{"compound": "Cu impurity at the bcc W Σ9 (114)[1-10] symmetric tilt GB", "system": "on W sites, solute coverage 1.17 atoms/nm²", "method": "r²SCAN + Landauer transport", "remark": "this method missed its lab check on pure metals' clean boundaries; the functionals differ widely on the added resistance; may not be converged", "specific resistance added to the clean boundary's [fΩ m²]": 0.050, "specific resistance [fΩ m²]": 1.37, "mean electron reflection probability [%]": 54.4, "Landauer conductance per area [×10¹⁵ S/m²]": 0.3970}
{"compound": "monoclinic HfO2", "system": "tin on the hafnium site paired with titanium on the hafnium site, charge +1, spin 1/2, about C1 symmetry, nucleus: Hf with 7 O at 2.03 to 2.23 Å, 2.23 Å from the atom with the most spin", "method": "hybrid DFT (HSE06)", "net spin on the atom (in its Voronoi cell) [electrons]": -0.010, "net p spin on the atom (in its PAW sphere) [electrons]": -0.001, "net d spin on the atom (in its PAW sphere) [electrons]": -0.010}
{"compound": "the reaction Hf(CH3O)(MeCp)2(CH3)* + H* → Hf(CH3O)(MeCp)2* + CH4* on Si-terminated HfSi(210) (axes b < c < a)", "method": "harmonic transition-state theory on r²SCAN+rVV10//rev-vdW-DF2", "remark": "the same calculation in rev-vdW-DF2 missed its lab check on barriers", "log10 of the forward rate constant in s⁻¹ (200 °C, per site at unit coverages)": -5.5, "log10 of the forward rate constant in s⁻¹ (300 °C, per site at unit coverages)": -2.0, "log10 of the forward rate constant in s⁻¹ (400 °C, per site at unit coverages)": 0.4, "log10 of the backward rate constant in s⁻¹ (300 °C, per site at unit coverages)": -11.0}
{"compound": "a-InGaZnO (In:Ga:Zn = 5:1:3)", "system": "O atom (bonded to 1 In and 2 Ga; 3.53 Å from the defect) at interstitial H (charge +1; as a hydroxyl; nearest metals In at 2.6 Å, In at 2.6 Å, In at 2.7 Å, In at 2.7 Å and In at 2.8 Å)", "method": "HSE06 on r²SCAN geometries", "remark": "such values missed their lab check; a learned potential made the glass", "quadrupole coupling C_Q of ¹⁷O [MHz]": -4.49}
{"compound": "dissociation of IrO(hfac)* into IrO* and hfac* on Ir(100)", "system": "hfac: hexafluoroacetylacetonate", "method": "harmonic transition-state theory on optB88-vdW//rev-vdW-DF2", "remark": "the same calculation in rev-vdW-DF2 missed its lab check on barriers; the saddle is mainly another motion than the bond's breaking", "log10 of the forward rate constant in s⁻¹ (200 °C)": 8.6, "log10 of the forward rate constant in s⁻¹ (300 °C)": 9.4, "log10 of the forward rate constant in s⁻¹ (400 °C)": 9.9, "log10 of the backward rate constant in s⁻¹ (300 °C, per site at unit coverages)": -0.6}
{"compound": "Si(100)-(2×1), with one H on each dimer atom, after adding 5.1 HCl per nm²", "system": "one impact of a neutral 25 eV Ar atom, incident along the normal, aimed at a point 0.1 Å from the highest Si atom, on a line that passes 1.65 Å from Cl 1.1 Å above the top and 0.10 Å from Si at the top, slab at 0 K", "method": "r²SCAN molecular dynamics", "remark": "not checked against measurements; one trajectory, not a mean", "kinetic energy of the reflected Ar [eV]": 1.84, "share of its energy that the reflected Ar keeps [%]": 7.4, "exit angle of the reflected Ar (from the normal) [degrees]": 23, "scattering angle of the reflected Ar (from its incident direction) [degrees]": 157, "kinetic energy of the SiCl2 ejected from the front [eV]": 1.11, "exit angle of the SiCl2 ejected from the front (from the normal) [degrees]": 30}
{"compound": "Si(CH2SiH3)(OH)2-NHSiH3 + HF2⁻ + NH4⁺ reaction (aqueous, Si-N cleavage, SiCN cluster model)", "system": "3 more waters included explicitly, 1 mol dm⁻³ etchant with its components already associated, proceeds associatively", "method": "B3LYP-D4/C-PCM", "remark": "this method missed its lab check; ωB97M-V's Si-N barriers are far below those from measured etch rates", "Gibbs energy rise at 25 °C (between the two points that set ωB97M-V's barrier) [kJ/mol]": 60.1}
{"compound": "AlGaSb2", "space_group": "P-4m2", "system": "carbon at an interstitial site, atomically ordered alloy", "method": "hybrid DFT (HSE06)", "remark": "a lower state may be missing; a charge may not be stable; this method missed its lab check on levels", "zero phonon line (hole capture at charge -1) [eV]": 0.83, "relaxation energy (hole capture at charge -1) [eV]": 0.64}